BaSrAuSb (F-43m, #216); PBEsol; hole mass (harmonic mean over directions) 0.238 m_e; shear modulus (Hill average) 20.47 GPa; Young's modulus (Hill average) 52.40 GPa; elastic constant C11 75.01 GPa; elastic constant C12 21.96 GPa
Ni8Sn (I4/mmm, #139), (001)-plane biaxial strain: -1.5%; HSE06 (remark: doubtful: it relaxed to a cell whose proportions differ from the given one's by over 8%); net magnetic moment 0.60 μB/atom
ZrTi3Ge2 (I4mm, #107); PET-OMAD-S (machine-learned potential) (remark: without LO-TO splitting); highest zone-center phonon frequency 314 cm-1
LiSrZnF6 (P312), +1.5% biaxial strain in the (0001) plane; MN15-L; calculated band gap 0.00 eV